Calculated properties

formula & system & method & remark & result \\
\hline
H-covered GaN(0001)-(2×2) surface with N adatoms & neutral S atom on N's site, surface supercell of 1.05 nm² & r2SCAN+rVV10 & this method missed its lab check; includes a rearrangement of the surface; may include the trapping of the dopant's carrier; the polar slab has an unscreened field & segregation energy from the sixth atomic layer to an adatom's place (negative if favourable) -1.88 eV; segregation energy from the sixth atomic layer to the second atomic layer, negative if favourable -2.97 eV \\
lone Ag ad-atom on Ru(0001) & - & r2SCAN+rVV10 & this method missed its lab check on barriers; the program warned about an electronic state & adatom migration barrier for hopping in the most favourable direction 0.070 eV \\